{"compound": "polar orthorhombic ZrO2 whose cation sites are 6.25% Al and 3.12% Ce, with 1.56% of the O sites vacant to compensate", "system": "σ = 0, Zr29Al2CeO63 SQS (one configuration), monodomain, direction 1 = longest axis, direction 3 = +P defined from the fluorite structure", "method": "PBEsol", "remark": "not checked against measurements", "elastic constant C11 [GPa]": 320, "elastic constant C22 [GPa]": 364, "elastic constant C33 [GPa]": 354, "elastic constant C23 [GPa]": 126, "elastic constant C13 [GPa]": 108, "elastic constant C12 [GPa]": 133}
{"compound": "gas-phase reaction AsH3 + H2O → AsH2(OH) + H2", "method": "r2SCAN-D4//PBE0-D3(BJ)", "remark": "not checked against measurements", "reaction enthalpy at 298 K [kJ/mol]": 44.7}
{"compound": "AlRu", "space_group": "#221", "system": "step running parallel to [010] on Al-terminated (100) terraces, unreconstructed, one layer high, from the vicinal (501) surface with terraces 14.9 Å wide, second lowest-energy edge termination in PBEsol at midway chemical potentials, whose least coordinated atom is Al with 8 neighbours, with 0.5 fewer Al atoms per period than the crystal and its terraces would have", "method": "LDA on rescaled PBEsol geometries", "remark": "the same calculation in r2SCAN+rVV10 missed its lab check", "step formation energy per period (chemical potentials midway between the pure elements' limits) [meV]": 1182, "step formation energy per length (chemical potentials midway between the pure elements' limits) [meV/Å]": 399.1, "step formation energy per period (Ru-rich, at pure Ru's chemical potential) [meV]": 868, "step formation energy per period (Al-rich, at pure Al's chemical potential) [meV]": 1496}
{"compound": "alpha-quartz O2Si", "system": "N_O–Cu_i center, charge state 0", "method": "r²SCAN", "remark": "such values missed their lab check", "initial-state O 1s binding-energy shift from the perfect crystal (one atom 3.2 Å from the defect's centre) [eV]": 0.04, "initial-state O 1s binding-energy shift from the perfect crystal (mean over 2 atoms 3.4 Å from the defect's centre) [eV]": -0.37}
{"compound": "Zr(NEtMe)4 adsorbed on amorphous Al2O3 with 7.2 OH per nm²", "system": "coverage 0.45 per nm², intact", "method": "r2SCAN+rVV10", "remark": "one small patch, and a learned potential made the glass; the surface is metastable, as it has a lower form; at best metastable, as a reacted form is lower in r2SCAN+rVV10; a bond of the surface opens", "net Bader charge on the adsorbate [e]": 0.05, "vacuum level shift on adsorption [eV]": -0.52}
{"compound": "polar orthorhombic (space group No. 29) Hf0.5Zr0.5O2 with Ge on 3.12% of cation sites and uncompensated V_O on 1.56% of the O sublattice", "system": "σ = 0, Zr16Hf15GeO63 SQS (one configuration), monodomain, direction 1 = longest axis, direction 3 = +P defined from the fluorite structure", "method": "r2SCAN+rVV10", "remark": "not checked against measurements", "piezoelectric constant d33 [pm/V]": -2.8, "piezoelectric constant d31 [pm/V]": -2.6, "piezoelectric constant d32 [pm/V]": -2.8, "piezoelectric constant d15 [pm/V]": -4.9, "piezoelectric constant d24 [pm/V]": 7.5, "piezoelectric constant d33,f of a clamped film (along c) [pm/V]": -4.47}
{"compound": "slab model of the orthorhombic Pca21 HfO2 (001) surface (free-standing, 4 cation layers)", "system": "polar axis ∥ c, 1×2 cell (52 Å²), 1 O²⁻ per cell adsorbed on the (+) face and as many removed from the (−) face, signs from as-cut P", "method": "r2SCAN+rVV10", "remark": "not checked against measurements", "energy of the crystal that it was cut from relative to the bulk monoclinic (P21/c) phase [meV per cation]": 44.8}
{"compound": "beta-N4Si3", "space_group": "#176", "system": "point defect Hg_Si, most stable geometry for each charge state", "method": "HSE06", "remark": "the supercell may bias an open shell's anisotropy; not checked against measurements", "lowest principal value of the elastic dipole (positive if it expands the crystal) (charge -1, Fermi level at the valence band top) [eV]": 16.7, "middle principal value of the elastic dipole (positive if it expands the crystal) (charge -1, Fermi level at the valence band top) [eV]": 28.4, "highest principal value of the elastic dipole (positive if it expands the crystal) (charge -1, Fermi level at the valence band top) [eV]": 29.0}
{"compound": "polar orthorhombic (Pca21) HfO2 with Gd on 12.5% of the cation sites and Ta on 12.5% of the cation sites", "system": "stress-free, one quasi-random Hf24Gd4Ta4O64 cell, lowest unconstrained path found for polarization reversal in 32 formula units", "method": "r²SCAN", "remark": "not checked against measurements", "switching barrier [meV per formula unit]": 27.6}
{"compound": "isolated Cu atom on suspended single-layer h-BN containing a V_B, strained 4% biaxially in tension", "method": "rev-vdW-DF2 on r2SCAN+rVV10 geometries", "remark": "the same calculation in r2SCAN+rVV10 missed its lab check", "binding energy (at its deepest site, against the free atom, positive if bound) [eV]": 6.45, "energy relative to the free atom (at the transition state for passing through) [eV]": -6.13, "energy relative to an adatom on the pristine sheet (at its deepest site) [eV]": -6.03, "energy relative to an adatom on the pristine sheet (at the transition state for passing through) [eV]": -5.71}
{"compound": "AlTi", "space_group": "#123", "system": "S_i migration, parallel to [001] (fastest direction), S2 pressure of 1 bar, dilute-solution approximation, ignoring compound precipitation", "method": "PBEsol + harmonic transition-state theory on rescaled r2SCAN geometries and vibrations", "remark": "not checked against measurements; run without spin, though r2SCAN would give the crystal moments; beyond the dilute limit, so only a formal value", "log10 of the permeability in atoms/(m s) (100 °C)": 0.5, "log10 of the permeability in atoms/(m s) (400 °C)": 8.3}
{"compound": "gas-phase reaction InCl2(NSi2H6) → InCl2 + NSi2H6", "system": "NSi2H6: disilylamido", "method": "CCSD(T)//PBE0-D3(BJ)", "remark": "not checked against measurements", "bond dissociation enthalpy at 298 K [kJ/mol]": 323.8}
{"compound": "the gas-phase dissociative electron attachment e⁻ + iPr → C3H6 + H⁻", "system": "parent molecule: isopropyl radical", "method": "ωB97M-V//ωB97X-D3(BJ)", "remark": "not checked against measurements", "thermochemical threshold energy at 0 K [eV]": 0.78}
{"compound": "gas-phase reaction YCp3(NHMe2) → YCp3 + HNMe2", "method": "a collision-limit estimate on ωB97M(2)//PBE0-D3(BJ)", "remark": "not checked against measurements", "log10 of an upper bound on the high-pressure rate constant in s⁻¹ (200 °C)": 9.9, "log10 of an upper bound on the high-pressure rate constant in s⁻¹ (300 °C)": 11.4, "log10 of an upper bound on the high-pressure rate constant in s⁻¹ (400 °C)": 12.3}
{"compound": "amorphous InGaZnO4 of low density (4.75 g/cm³)", "system": "Zn atom (bonded to 3 O; 3.20 Å from the defect) at interstitial H (charge +1; as a hydroxyl; nearest metals Ga at 2.4 Å, Zn at 2.5 Å, Zn at 2.7 Å, Zn at 2.7 Å and Zn at 3.2 Å)", "method": "HSE06 on r2SCAN geometries", "remark": "such values missed their lab check; a learned potential made the glass", "quadrupole coupling C_Q of ⁶⁷Zn [MHz]": 57.5}
{"compound": "the Cu vacancy on Al-terminated C2/m CuAl(11-1)", "system": "top atoms shifted to the lowest form found in the cut's own cell, cell with β = 125°", "method": "RPBE + transition-state theory with r2SCAN vibrations", "remark": "the same calculation in r2SCAN missed its lab check on pure metals' adatoms; its lowest form is Al vacancy plus Al on Cu's site; a lower path may exist; this form of the face wouldn't be stable in equilibrium", "log10 of the defect's own diffusion coefficient in cm²/s at 300 °C (along [1-10])": -12.1}
{"compound": "bare Mo(110)", "system": "surface Mo atom (bonded to 10 Mo, and to Cl of the adsorbate; level with the adsorbate-free surface's top heavy atom; one of 7 alike) beside the adsorbed product of the step TiCl3* → TiCl2* + Cl* (earlier: TiCl4 dissociates at its bond to Cl), coverage 0.89 per nm²", "method": "RPBE ΔSCF on r2SCAN+rVV10 geometries", "remark": "its lab check passed, but had no case like this; the product may have lower forms", "core-level Mo 3d5/2 binding energy (from the Fermi level, calibrated to one measured line) [eV]": 227.70, "core-level Mo 3d5/2 binding-energy shift (relative to the substrate's own line) [eV]": -0.20}
{"compound": "Si–O bond cleavage in the low-k organosilicate cluster model Si(CH3)3–OSiH3 by HF2⁻ with NH4⁺ in aqueous solution", "system": "microsolvated by 3 additional H2O, c(preassociated etchant) = 1 mol/L, direct path without an adduct", "method": "r2SCAN-D4/SMD//B3LYP-D4", "remark": "this method missed its lab check", "Gibbs energy of the reactant complex relative to the separated reactants (25 °C) [kJ/mol]": 33.8, "Gibbs energy of the transition state relative to the separated reactants (Si-F forms, Si-O breaks and H transfer, 25 °C) [kJ/mol]": 77.1, "Gibbs energy of the product complex relative to the separated reactants (25 °C) [kJ/mol]": 18.1}
{"compound": "CH2CCHCCH adsorbed on the Al/Ni-terminated NiAl(110) surface", "method": "detailed balance with unit sticking on RPBE//rev-vdW-DF2", "remark": "the same calculation in rev-vdW-DF2 missed its lab check on binding energies", "log10 of the desorption rate constant in s⁻¹ (200 °C)": 4.0, "log10 of the desorption rate constant in s⁻¹ (300 °C)": 6.8, "log10 of the desorption rate constant in s⁻¹ (400 °C)": 8.7}
{"compound": "gas-phase DEA reaction PtBr4 + e⁻ → PtBr3 + Br⁻", "method": "ωB97M-V//ωB97X-D3(BJ)", "remark": "not checked against measurements; a ground state's spin is unsure", "thermochemical threshold energy at 0 K [eV]": -2.01}
{"compound": "polar Pca2₁ Hf0.5Zr0.5O2 with cation-site fractions of 6.25% Y and 6.25% Ta", "system": "(001) film, biaxial strain ε = 0%, one quasi-random cation arrangement in a Hf14Zr14Y2Ta2O64 cell", "method": "r2SCAN+rVV10", "mean Born effective charge of Y [e]": 4.01, "mean Born effective charge of Hf [e]": 5.25, "mean Born effective charge of Zr [e]": 5.34, "mean Born effective charge of Ta [e]": 6.23, "mean Born effective charge of O [e]": -2.64}
{"compound": "amorphous In-Ga oxide (In:Ga = 1:5)", "system": "O atom (bonded to 2 In and 2 Ga; 3.95 Å from the defect) at interstitial H (charge -1; as a hydroxyl; nearest metals Ga at 2.4 Å, Ga at 2.7 Å, In at 2.7 Å, Ga at 2.9 Å and Ga at 3.6 Å)", "method": "HSE06 on r2SCAN geometries", "remark": "such values missed their lab check; a learned potential made the glass; metals trap two of the electrons, and in HSE06 such forms are almost never as stable as charge +1; includes a lasting rearrangement of the glass; the sign means little, as η is near 1", "quadrupole coupling C_Q of ¹⁷O [MHz]": -4.29}
{"compound": "V–Ag pair (neutral atoms, isolated)", "system": "lowest-lying state found, classical elastic scattering, repulsive part of the interaction, vs. relative kinetic energy", "method": "scalar-relativistic Hartree-Fock", "remark": "not checked against measurements", "momentum-transfer cross section (at 100 eV) [Å²]": 4.13, "momentum-transfer cross section (at 300 eV) [Å²]": 2.51, "momentum-transfer cross section (at 1000 eV) [Å²]": 1.38, "momentum-transfer cross section (at 3000 eV) [Å²]": 0.722}
{"compound": "the gas-phase dissociative ionization e⁻ + ZnEt2(NCMe) → ZnEt2⁺ + MeCN + 2 e⁻", "system": "NCMe: acetonitrile", "method": "B2GP-PLYP-D3(BJ)//ωB97X-D3(BJ)", "remark": "not checked against measurements", "thermochemical threshold energy at 0 K [eV]": 8.32}